DFT results

With DFT-r2SCAN, we obtain for AgPS(100) in Pnma, no. 62 (slab thickness = 5.9 Å) a surface energy of 0.26 J/m2.
Calculations on a Hf-on-Zr substitution in Zr$_2$YN$_3$ in P-3m1, no. 164 (1/8 substitution) with DFT-r2SCAN yield a lattice constant a of 3.297 Å, a lattice constant c of 8.115 Å, a mean distance from the doped site to its 6 nearest neighbours of 2.268 Å and a change in volume per atom of -0.330 %.
With SOGGA, we obtain for Ga$_2$Pt$_7$Ba$_3$(100) in C2/m, no. 12 (slab thickness = 13.8 Å) (remark: doubtful: it includes the strain energy of another functional's geometry) a surface energy of 1.24 J/m2.
With DFT-PBEsol, we obtain for Zn$_4$Pd$_5$Pt$_4$ in I4/m, no. 87 a density of states within about 0.4 eV of the Fermi level of 0.657 states/eV per atom, a shear modulus (Hill average) of 58.36 GPa, a Young's modulus (Hill average) of 159.6 GPa, an elastic constant C11 of 245.2 GPa, an elastic constant C12 of 172.1 GPa and an elastic constant C13 of 178.6 GPa.